DFT results

Crystal, Space group, Case, Method, Remark, Result
rhombohedral GaGe3Te4Y8, R-3m, "neutral germanium antisite on the tellurium site (site 2 of 2), 32-atom cell, from the pure elements", HSE, doubtful: it includes the strain energy of another functional's geometry, formation energy E_f 2.8 eV
triclinic AgAl2AuSTe3, P1, -, GGA-PBEsol, doubtful: the cell and its end members may not have kept one structure, "E_mix (ref. Ag2Al2STe3 and Au2Al2STe3, both P1) 8.266 meV atom⁻¹"